Calculated properties

AgTeF6 in Fm-3m, +2.4% biaxial strain in the (111) plane / WC / N(E) within ~0.2 eV of EF 0.174 states/eV per atom